Calculated properties

Zr3Cr2N5 (C2/m) by PET-OMat-S (machine-learned potential) → atomic volume 10.8 Å^3/atom
TlFeBr3 (Pnma) by SevenNet-0 (machine-learned potential) → atomic volume 29.3 Å^3/atom
Al5GaSi6P6 (Cm) by HSE06 → atomic volume 20.4 Å^3/atom
Sc3PdGa2 (P4/mmm) by r²SCAN+SOC → atomic volume 18.4 Å^3/atom
Pd2InPb3 (Fmm2) by MACE-MPA-0 (machine-learned potential) → atomic volume 23.5 Å^3/atom
Bi3Sb5O4S8 (Imm2) by r²SCAN+D3(BJ) → atomic volume 20.4 Å^3/atom
CaZn2Al2 (I4/mmm) by r²SCAN → atomic volume 19.0 Å^3/atom
Ba4Ir3RhSb4F4 (I-42m) by r²SCAN → atomic volume 22.7 Å^3/atom